rhombohedral ScLu2YO6 (R3, rhombohedral), +1% biaxial strain in the (11-20) plane, other dimensions held / DFT (PBEsol) / electron effective mass 0.50 m_0
tetragonal B4Sb2AsP (P-42m, tetragonal) / PET-MAD-S 1.6 (machine-learned potential) / min. optical phonon freq. at Γ (imag. as negative) 126.9 cm⁻¹
ordered Hf0.75Zr0.25Se2, two-dimensional crystal, +6% uniaxial strain along a shortest lattice vector / HSE03 / ionisation energy 6.04 eV
trigonal TaTiS3Te (P3m1, trigonal) / r2SCAN meta-GGA / calculated band gap 0.00 eV
orthorhombic InYCa2Se5 (Cmc21, orthorhombic) / DFT (PBEsol) / electron effective mass 0.39 m_0
trigonal EuGeN2 (P3m1, trigonal), on the lattice of EuSiN2 / SCAN / calculated band gap 0.00 eV
Mo8N5 (P-4m2) / DFT-LDA (remark: doubtful: it includes the strain energy of another functional's geometry) / enthalpy of formation -0.58 eV atom⁻¹
orthorhombic SnPbSSe (Pmm2, orthorhombic), -2.25% biaxial strain in the (001) plane, other dimensions held / DFT-LDA (remark: without LO-TO splitting) / top zone-centre optical mode 151 cm⁻¹